Simulation summary

crystal	symmetry	case	experiment	method	remark	result
Cu4Hf3Si4	C2/m	substitutional gallium impurity at the silicon site (Ga(Si)) (3-fold site), sublattice concentration 1/12	-	r2SCAN+D3(BJ)+SOC	-	density of states within about 0.4 eV of the Fermi energy 0.359 states/eV per atom
lanthanum lutetium oxide (LaLuO3)	P3m1	(11-20) face, 5.6 Å thick film	-	MACE-MPA-0+D3(BJ) (machine-learned potential)	-	surface energy σ 1.45 J/m2
CSScY(11-20) surface	R3m	5.3 Å thick film	-	DFT-HSE06	-	IP 3.48 eV
Ca3RuFe2O9	P-3m1	-	-	DFT-r2SCAN	-	volumetric mass density 4.777 g/cm³; average nearest-neighbor distance 2.053 angstrom; unit cell dimension a 5.383 angstrom; c lattice constant 6.608 angstrom; mean Ca–neighbor distance (12 nearest neighbors) 2.693 angstrom
N3ScY2	Cmc21	substitutional cadmium impurity at the scandium site (Cd(Sc)), 25% Cd doping	-	DFT-HSE06	doubtful: the moment doesn't fit the electron count, so bands are partly filled on this k-mesh	calculated largest E_g near the Fermi energy 1.783 eV; calculated HOMO-LUMO energy gap ΔE_HL 0.000 eV; total magnetic moment per cell 0.750 Bohr magnetons; max. atomic spin moment m_s 0.172 Bohr magnetons
CrF5Mn	C2/c	-	-	r2SCAN+rVV10	-	max. atomic spin moment m_s 4.326 Bohr magnetons
ordered In0.625Ga0.375Se	Pm	-	-	rVV10	-	isotropic shear modulus μ (Hill approximation) 14.90 GPa; isotropic Young's modulus in the Voigt–Reuss–Hill (VRH) scheme 38.17 GPa; Voigt-Reuss-Hill Poisson ratio ν_VRH 0.281
Nb4AsP3	Pm	Pb substituting for As (site 2 of 2), 1 in 4	-	TM	doubtful: it includes the strain energy of another functional's geometry	substitution energy 3.57 eV
Cu7GaSi2	I4/mmm	substitutional lithium impurity at the gallium site (Li(Ga)), sublattice concentration 1/5	-	DFT-PBEsol	-	density of states within about 0.4 eV of the Fermi energy 0.296 states/eV per atom
Nb2O6Y(010) surface	C2/m	5.7 Å thick film	-	DFT-HSE06	-	density of states within about 0.2 eV of the Fermi energy 0.191 states/eV per atom
CoFe2Pd3(110) surface	P4/mmm	11.2 Å thick film	-	DFT-PBEsol	-	calculated electronic band gap 0.00 eV
Cd4HgS2Se3	Cm	-	-	DFT-PBEsol	-	volume per atom 27.0 Å³/atom
BS2SeY4	Cmmm	-	-	PET-OMat-S (machine-learned potential)	-	compression modulus 81 GPa
FeGaIrTi(110) surface	F-43m	8.4 Å thick film	-	DFT-r2SCAN	doubtful	surface energy σ 2.14 J/m2
Cu3S4Sb	Pmn21	substitutional sodium impurity at the antimony site (Na(Sb)), sublattice concentration 1/4	-	DFT-r2SCAN	-	substitution energy -0.26 eV
1T-platinum(IV) sulfide	P-3m1	substitutional rhenium impurity at the platinum site (Re(Pt)), sublattice concentration 1/9	-	rev-vdW-DF2	-	substitution energy 1.33 eV
Al8YZr3	P3m1	substitutional vanadium impurity at the zirconium site (next to 12 Al, 3 Y and 1 Zr), sublattice concentration 1/9	-	DFT-HSE06	doubtful: it includes the strain energy of another functional's geometry	substitution energy 0.79 eV
Al2C2CrTa3	P3m1	neutral aluminum-on-tantalum antisite defect (Al(Ta)) (site 3 of 3), cell size N_atoms = 32	-	DFT (LDA)	-	density of states within about 0.4 eV of the Fermi energy 0.464 states/eV per atom
C2NOZr4	R-3m	neutral hydrogen interstitial (H(i)), 32 atoms per supercell, pure elements as reference	-	MACE-MPA-0 (machine-learned potential)	-	energy of formation 0.64 eV
Cd3SSe2(010) surface	Cc	19.1 Å thick film	-	DFT-r2SCAN	-	surface energy σ 0.41 J/m2
layered lithium niobite	-	-	a = 2.906, c = 10.447 Å (hexagonal, X-ray powder diffraction)	DFT-HSE06	-	unit cell dimension a 2.891 angstrom; c lattice constant 10.41 angstrom
ZrTiZnSi	F222	-	-	PBEsol+DMFT	-	highest long-lived on-site d-electron moment in the paramagnetic (PM) phase 0.216 Bohr magnetons; instantaneous d-shell moment (maximum over sites) 1.658 Bohr magnetons; mass enhancement m*/m 1.151
As3S4Sc8Se	R-3m	substitutional iodine impurity at the sulfur site (I(S)) (site 1 of 2), sublattice concentration 1/8	-	DFT-HSE06	-	density of states within about 0.4 eV of the Fermi energy 0.371 states/eV per atom
NaCl-type tin monotelluride	-	substitutional niobium impurity at the tin site (Nb(Sn)), sublattice concentration 1/16	-	MACE-MPA-0 (machine-learned potential)	-	substitution energy 1.15 eV
AsBaBiPd2	Fmmm	-	-	DFT-PBEsol	doubtful: it relaxed to a cell whose proportions differ from the given one's by over 8%	density of states within about 0.4 eV of the Fermi energy 0.450 states/eV per atom
LiCaSb	Pnma	Ni substituting for Li, 1 in 8	-	DFT-HSE06	-	calculated HOMO-LUMO energy gap ΔE_HL 0.869 eV; max. atomic spin moment m_s 0.936 Bohr magnetons
Al6Co5	C2/m	substitutional gallium impurity at the aluminum site (Ga(Al)) (12-fold site), sublattice concentration 1/18	-	SevenNet-0 (machine-learned potential)	-	substitution energy 0.36 eV
lithium superoxide (LiO2)	Pbca	(001) face, 11.0 Å thick film	-	DFT-HSE06	-	IP 6.10 eV
Fe3Hf2Sn	P63/mmc	neutral tin-on-hafnium antisite defect (Sn(Hf)), 36 atoms per supercell, pure elements as reference	-	r2SCAN+rVV10	-	energy of formation 1.06 eV
Pd2VZn(110) surface	P4/mmm	5.8 Å thick film	-	r2SCAN+D3(BJ)	-	surface energy σ 2.35 J/m2
ordered Hf0.7Zr0.3	Immm	-	-	DFT-HSE06	-	density of states within about 0.2 eV of the Fermi energy 0.860 states/eV per atom
AuPt2Sc3	P4/mmm	neutral scandium-on-platinum antisite defect (Sc(Pt)), 24 atoms per supercell, pure elements as reference	-	DFT-PBEsol	-	energy of formation 2.56 eV